Bi2SSeTe in R3m, sheet, 1 layer by HSE06@PBE => theoretical band gap 1.8 eV
CrSb2 in Pnnm, (010) surface, 13.5 Å film by MACE-MPA-0 (machine-learned potential) => surface energy 0.7 J/m2
tetragonal intermetallic NiCuAl in I4mm, no. 107, (110) surface, film thickness 8.2 Å by LDA => density of states within about 0.2 eV of the Fermi level 0.468 states/eV per atom
orthorhombic Ba₂MoO₈RuSr₂ in Amm2, no. 38, neutral vacancy on the Ba sublattice (site 1 of 2), 28-atom supercell by LDA => net spin moment of the cell 1.937 μB, largest spin moment on one atom 0.780 μB
rock-salt MgS in Fm-3m, neutral Mg interstitial, 54-atom cell by GGA-PBE (remark: doubtful: the moment doesn't fit the electron count, so bands are partly filled on this k-mesh) => theoretical widest gap near the Fermi level 2.591 eV, theoretical gap between filled and empty levels 0.000 eV
monoclinic niobium molybdenum arsenide NbMoAs₂ in P2₁/m, no. 11, (010) surface, film thickness 6.9 Å by GGA-PBE => mean distance to the nearest neighbour 2.499 Å, distance between the film's outermost nuclei 5.380 Å, shortest distance between two atoms 2.439 Å
orthorhombic ordered W₀.₂₅Mo₀.₇₅ in Cmme, no. 67 by EAM (force field) => lowest optical phonon at the zone centre (negative if imaginary) 54.01 cm⁻¹
monoclinic ordered NiGe₀.₅Si₀.₅ in P2₁/m, no. 11, (010) surface, film thickness 6.8 Å by SevenNet-l3i5 (machine-learned potential) => surface energy 1.4 J/m2
Hf2TiN3 in C2/m, (100) surface, 13.2 Å film by GGA-PBEsol => work function 2.6 eV
HfO2 in P42/nmc, (100) surface, 5.4 Å film by AM05 => electron affinity 1.8 eV; vs lab value: HfO2 (phase not stated): electron affinity = 2.5 eV
orthorhombic intermetallic Ti₃MoAl₈ in Amm2, no. 38, neutral vacancy on the Ti sublattice (site 3 of 3), relative to the pure elements, supercell of 36 atoms by r²SCAN => defect formation energy 1.7 eV
tetragonal magnesium bismuth oxide MgBi₂O₆ in P4₂/mnm, no. 136, (100) surface, film thickness 7.3 Å by GGA-PBEsol => surface energy 1.0 J/m2
B2 CuPd in Pm3̄m, no. 221, (110) surface, film thickness 6.3 Å by GGA-PBE (remark: doubtful) => density of states within about 0.2 eV of the Fermi level 0.713 states/eV per atom
InAl2P2As in P3m1, (11-20) surface, 6.0 Å film by GGA-PBEsol => electron affinity 5.0 eV
intermetallic Cu₃Sn, (0001) surface slab, ≈9 Å thick, Sn → Rh substitution at the outermost Sn sites by GGA-PBEsol (remark: doubtful) => density of states within about 0.2 eV of the Fermi level 0.355 states/eV per atom
monoclinic GeLaO₅Y in Pc, no. 7, neutral H at an interstitial site, 32-atom supercell by GGA-PBE => net spin moment of the cell 1 μB, largest spin moment on one atom 0.128 μB